amorphous HfO2 with 6.7 OH per nm², reaction O-H* + HfCp(OMe)3 → O-Hf(C5H5)(OMe)2* + MeOH (HfCp(OMe)3 = (cyclopentadienyl)trimethoxohafnium) at a full inhibitor layer of acetic acid (bound by AcOH + OH* → C2H3O2* + H2O; 6.7 per nm²), less one molecule per cell,, 1.19 nm² cell by ωB97M-V//r2SCAN+rVV10 (remark: not checked against measurements; one patch of a glass that a learned potential made; other bonds change too) => net reaction energy with reactants and products at infinite separation -0.72 eV
amorphous SiO2 with 4.1 OH/nm², reaction [C2H3O2]* + CoCp(CO)2 → [C2H3O2]Co(C5H5)(CO)* + CO (CoCp(CO)2 = dicarbonyl(cyclopentadienyl)cobalt) at a full inhibitor layer of acetic acid (bound by AcOH + OH* → C2H3O2* + H2O; 3.4 per nm²), less one molecule per cell,, 1.45 nm² cell by HSE06-D3(BJ)//r2SCAN+rVV10 (remark: not checked against measurements; a structure isn't fully relaxed; one patch of a glass that a learned potential made; the slab has a lower form) => net reaction energy with reactants and products at infinite separation 1.11 eV